{"formula": "BN", "sg": "F4̄3m, No. 216", "case": "carbon–vacancy complex (C_B–V_B), charge +1, spin 3/2, about Cs symmetry, nucleus: B with 4 N at 1.53 to 1.58 Å, 1.53 Å from the atom with the most spin", "xc": "DD-PBE0 on HSE06 geometries", "isotropic ¹¹B hyperfine coupling a [MHz]": -6.49, "axial ¹¹B hyperfine coupling b (A∥ = a + 2b) [MHz]": 1.08, "quadrupole coupling eQVzz/h of ¹¹B [MHz]": 0.28, "net spin on the atom (in its Voronoi cell) [electrons]": -0.004}
{"formula": "4H-SiC", "case": "boron–germanium complex (B_C–Ge_Si), 4H polytype, charge 0, spin 1/2, on the hexagonal site of Si and the quasi-cubic site of C, about C1 symmetry, nucleus: B with 3 Si at 1.91 to 1.98 Å and 1 Ge at 2.01 Å, part of the defect and with the most spin", "xc": "PBEsol on HSE06 geometries", "isotropic ¹¹B hyperfine coupling a [MHz]": 9.24, "axial ¹¹B hyperfine coupling b (A∥ = a + 2b) [MHz]": 15.8, "quadrupole coupling eQVzz/h of ¹¹B [MHz]": 1.59, "net spin on the atom (in its Voronoi cell) [electrons]": 0.228}
{"formula": "AlN", "case": "boron–nitrogen complex (B_Al–Nᵢ), charge +2, spin 1/2, about Cs symmetry, nucleus: B with 3 N at 1.45 to 1.47 Å, part of the defect, 1.45 Å from the atom with the most spin", "xc": "PBEsol on HSE06 geometries", "isotropic ¹¹B hyperfine coupling a [MHz]": -15.5, "axial ¹¹B hyperfine coupling b (A∥ = a + 2b) [MHz]": 2.20, "quadrupole coupling eQVzz/h of ¹¹B [MHz]": 4.00, "net spin on the atom (in its Voronoi cell) [electrons]": -0.005}
{"formula": "alpha-quartz SiO₂", "sg": "P3₂21, No. 154", "case": "boron–sodium complex (B_Si–Naᵢ), charge +1, spin 1/2, about C1 symmetry, nucleus: B with 3 O at 1.35 to 1.39 Å, part of the defect, 2.57 Å from the atom with the most spin", "xc": "r2SCAN on HSE06 geometries", "remark": "not fully relaxed; in a test radical the isotropic part was over 25% off the all-electron value", "isotropic ¹¹B hyperfine coupling a [MHz]": -0.56, "axial ¹¹B hyperfine coupling b (A∥ = a + 2b) [MHz]": 1.07}
{"formula": "Si", "case": "boron–selenium complex (B_Si–Se_Si), charge 0, spin 1/2, about Cs symmetry, nucleus: B with 3 Si at 2.07 Å and 1 Se at 2.38 Å, part of the defect, 4.1 Å from the atom with the most spin", "xc": "r2SCAN on HSE06 geometries", "remark": "probably depends on the cell's size; in a test radical the isotropic part was over 25% off the all-electron value", "isotropic ¹¹B hyperfine coupling a [MHz]": 18.7, "axial ¹¹B hyperfine coupling b (A∥ = a + 2b) [MHz]": 5.45}
{"formula": "hafnon (HfSiO₄)", "case": "aluminum–boron complex (Al_Si–B_Si), charge -1, spin 1/2, about Cs symmetry, nucleus: B with 4 O at 1.45 to 1.62 Å, part of the defect, 1.62 Å from the atom with the most spin", "xc": "PBEsol on HSE06 geometries", "isotropic ¹¹B hyperfine coupling a [MHz]": -12.5, "axial ¹¹B hyperfine coupling b (A∥ = a + 2b) [MHz]": 1.49, "quadrupole coupling eQVzz/h of ¹¹B [MHz]": 1.20, "net spin on the atom (in its Voronoi cell) [electrons]": -0.012}
{"formula": "beta-Si₃N₄", "case": "boron–titanium complex (B_Si–Ti_Si), charge 0, spin 1/2, about Cs symmetry, nucleus: B with 4 N at 1.57 to 1.63 Å, part of the defect, 1.63 Å from the atom with the most spin", "xc": "DD-PBE0 on HSE06 geometries", "isotropic ¹¹B hyperfine coupling a [MHz]": -16.6, "axial ¹¹B hyperfine coupling b (A∥ = a + 2b) [MHz]": 2.01, "quadrupole coupling eQVzz/h of ¹¹B [MHz]": -0.60, "net spin on the atom (in its Voronoi cell) [electrons]": -0.011}